- the reaction Mo(CO)* → Mo* + CO* on Mo(111): harmonic transition-state theory on rev-vdW-DF2 (remark: this method missed its lab check on barriers) log10 of the rate constant of the forward reaction in s⁻¹ at 200 °C 11.1, log10 of the rate constant of the forward reaction in s⁻¹ at 300 °C 11.3, log10 of the rate constant of the forward reaction in s⁻¹ at 400 °C 11.5, log10 of the reverse rate constant in s⁻¹ at 300 °C, per site at unit coverages 9.0
- CH3C(C)CHC(CH3)CHO* dissociation to CH3C(C)CC(CH3)CHO* + H* at the (10-11) surface of ruthenium: harmonic transition-state theory on RPBE//rev-vdW-DF2 log10 of the rate constant of the forward reaction in s⁻¹ at 200 °C 7.2, log10 of the rate constant of the forward reaction in s⁻¹ at 300 °C 8.3, log10 of the rate constant of the forward reaction in s⁻¹ at 400 °C 9.0, log10 of the reverse rate constant in s⁻¹ at 300 °C, per site at unit coverages 4.7